DFT results

YHfCu2 [P4/mmm] by DFT-r2SCAN -> Bader volume averaged over Y sites 16.8 Å3, Bader volume averaged over Hf sites 15.2 Å3, Bader volume averaged over Cu sites 21.4 Å3
monoclinic C7H8N2OS [P21/c] by r2SCAN+rVV10 -> Bader volume averaged over C sites 8.8 Å3, Bader volume averaged over H sites 6.2 Å3, Bader volume averaged over O sites 17.4 Å3, Bader volume averaged over N sites 15.1 Å3, Bader volume averaged over S sites 25.9 Å3
triclinic C7H7N3O2S [P-1] by r2SCAN+rVV10 -> Bader volume averaged over C sites 9.7 Å3, Bader volume averaged over H sites 4.5 Å3, Bader volume averaged over O sites 16.4 Å3, Bader volume averaged over N sites 12.3 Å3, Bader volume averaged over S sites 31.0 Å3
tetragonal SrCu9Al4 [I4/mcm] by DFT-r2SCAN -> Bader volume averaged over Sr sites 18.1 Å3, Bader volume averaged over Cu sites 16.2 Å3, Bader volume averaged over Al sites 9.3 Å3
triclinic C24H20N2O10 [P1] by r2SCAN+rVV10 -> Bader volume averaged over C sites 9.2 Å3, Bader volume averaged over H sites 4.8 Å3, Bader volume averaged over O sites 17.1 Å3, Bader volume averaged over N sites 12.9 Å3
triclinic V2Cr13 [P-1] by DFT-r2SCAN -> Bader volume averaged over V sites 11.6 Å3, Bader volume averaged over Cr sites 13.1 Å3
Ca2P [Fm-3m] by r2SCAN+rVV10 -> Bader volume averaged over Ca sites 16.0 Å3, Bader volume averaged over P sites 46.2 Å3
rhombohedral Ca3TiNb3N8 [R-3m] by DFT-r2SCAN -> Bader volume averaged over Ca sites 11.6 Å3, Bader volume averaged over Ti sites 7.4 Å3, Bader volume averaged over Nb sites 10.1 Å3, Bader volume averaged over N sites 14.4 Å3